Computed values

## an N vacancy with added H near the interface of Si3N4 on the polar faces of GaN, 3.9 Å into the GaN from interface 1, the Ga face, (0001), of GaN against Si3N4
r²SCAN results
remark: one site in one model; not checked against measurements
H trapping energy relative to the H interstitial 4.9 Å into GaN (positive = bound), E<sub>F</sub> = E<sub>C</sub> of GaN: 1.71 eV